Computed values

Calculations on K3Tl3CaBr8 in R-3m with r2SCAN+rVV10 shifted to the HSE06 gap yield a refractive index at 589 nm (across c) of 1.85 and a refractive index at 589 nm (along c) of 1.89.